DFT results

RPBE predicts that B diffusion along the (11-21)[1-100] symmetric tilt grain boundary in hcp Ru (remark: the same calculation in r2SCAN missed its lab check) has a B interstitial migration barrier along [1-100] of 1.07 eV and a B interstitial migration barrier along [11-2-6] of 1.26 eV.